amorphous InGaZnO<sub>4</sub> (a-InGaZnO<sub>4</sub>), H atom (of a hydroxyl; nearest O at 0.973 and 2.18 Å; its O has Ga at 2.15 Å (which has 3 O), In at 2.30 Å (5 O), In at 2.40 Å (6 O)) at interstitial H (charge -1; as a hydroxyl; nearest metals In at 2.5 Å, Ga at 2.6 Å, Ga at 2.7 Å, In at 2.8 Å and Ga at 2.9 Å); r2SCAN (remark: such values missed their lab check, which had only other elements; a learned potential made the glass; metals trap two of the electrons, and in HSE06 such forms are almost never as stable as charge +1); ²H QCC (C_Q): 0.278 MHz; quadrupolar asymmetry: 0.04
amorphous InGaZnO_x (In/Ga/Zn molar ratio 2/2/1), H atom (of a hydroxyl; nearest O at 1.010 and 1.56 Å; its O has Zn at 1.99 Å (which has 4 O), In at 2.17 Å (5 O), In at 2.59 Å (6 O)) at interstitial H (charge +1; as a hydroxyl; nearest metals Zn at 2.4 Å, In at 2.6 Å, In at 2.7 Å, Zn at 2.8 Å and Ga at 2.9 Å); r2SCAN (remark: such values missed their lab check, which had only other elements; a learned potential made the glass); ²H QCC (C_Q): 0.171 MHz; quadrupolar asymmetry: 0.04
amorphous InGaZnO_x (In/Ga/Zn molar ratio 4/2/3), H atom (of a hydroxyl; nearest O at 0.971 and 1.96 Å; its O has In at 2.08 Å (which has 6 O), In at 2.20 Å (5 O)) at interstitial H (charge +1; as a hydroxyl; nearest metals Ga at 2.4 Å, Zn at 2.5 Å, In at 2.5 Å, Zn at 2.7 Å and In at 2.7 Å); LAK on r²SCAN geometries (remark: such values missed their lab check, which had only other elements; a learned potential made the glass); ²H QCC (C_Q): 0.270 MHz; quadrupolar asymmetry: 0.07
amorphous InGaZnO_x (In/Ga/Zn molar ratio 2/1/2), H atom (of a hydroxyl; nearest O at 0.985 and 1.82 Å; its O has Zn at 2.11 Å (which has 4 O), In at 2.28 Å (5 O), In at 2.46 Å (5 O)) at an O vacancy holding two H (charge +2; as one H on metal and a hydroxyl; the missing O was bonded to 1 In, 1 Ga and 2 Zn; nearest metals Zn at 1.8 Å, Zn at 2.0 Å, Ga at 2.2 Å, In at 2.9 Å and Zn at 3.3 Å); LAK on r²SCAN geometries (remark: such values missed their lab check, which had only other elements; a learned potential made the glass); ²H QCC (C_Q): 0.234 MHz; quadrupolar asymmetry: 0.04